Computed values

* CHF$_{3}$ on β-Ga$_{2}$O$_{3}$(010) with a fluorinated surface of 2.9 terminal and 8.7 bridging F per nm², molecularly adsorbed at 0.73 per nm²: HSE06-D3//r²SCAN+rVV10 (remark: not checked against measurements; the surface is metastable, as it has a lower form) adsorption energy (negative if bound) -0.45 eV
* HCl on am-SiO$_{2}$ with a surface OH concentration of 4.1×10¹⁴ cm⁻², molecularly adsorbed at 0.69 per nm²: RPA+rSE@PBEsol//r²SCAN+rVV10 (remark: not checked against measurements; one small patch, and a learned potential made the glass; the surface is metastable, as it has a lower form) adsorption energy (negative if bound) -0.42 eV
* Pt(MeCp)(CH3)3 adsorbed on Pt(111): rev-vdW-DF2 (remark: this method missed its lab check) adsorption energy (negative if bound) -1.46 eV, formation energy (against Pt(s), CH4(g) and H2(g)) 8.32 eV
* CO on an unpassivated Si(100) wafer surface, p(2×2) with buckled dimers, molecularly adsorbed at 0.85 per nm²: rev-vdW-DF2//r²SCAN+rVV10 (remark: the same calculation in r2SCAN+rVV10 missed its lab check) adsorption energy (negative if bound) -0.99 eV